We ran r²SCAN on Al2Ag2Y (P4/nmm, tetragonal) and found that its atomic volume is 19.8 Å^3/atom.
When MoSnCsF6 (Imma, orthorhombic) is calculated with HSE06, the maximum absolute local magnetic moment on Mo (atomic-sphere integration) is 1.72 μ_B.